DFT results

With PET-OMAD-S (machine-learned potential), we obtain for Ag5Sn4 [I4/mmm, no. 139] a bulk modulus of 73 GPa.

Calculations on TaNb2MoS8 [Pmm2] (+1% uniaxial strain along [100]) with r²SCAN+D3(BJ) yield a cell volume per atom of 19.2 Å³ per atom.

With GFN1-xTB (tight binding), we obtain for Sn3Ge2Si7 [P3m1, no. 156] (-2% biaxial strain in the (11-20) plane) a strain energy of 6.821 meV/atom and a mean in-plane normal stress in the tension-positive convention of -2.216 GPa.

With r²SCAN, we obtain for MgMn4SeTe4 [R3m, no. 160] a mass density of 4.425 g cm⁻³, an average nearest-neighbour interatomic distance of 2.703 Å, a lattice constant a of 4.457 Å, a c lattice constant of 54.54 Å and an average nearest-neighbor distance at the 4-coordinate Mn site of 2.720 Å.